- stannite-type Cu$_2$HgSiTe$_4$, chromium atom occupying a copper lattice site (CrCu), growth conditions most conducive to defect formation: r²SCAN+rVV10 with HSE06 band edges (remark: further charges may be stable) formation energy with Fermi level at valence band top (charge 0) 1.55 eV
- Ag1 N1 O3 (R3c), calcium atom occupying a silver lattice site (CaAg), chemical potential limit: equilibrium with host decomposition phases: r²SCAN with HSE06 band edges (remark: further charges may be stable) formation energy with Fermi level at valence band top (charge +1) -0.73 eV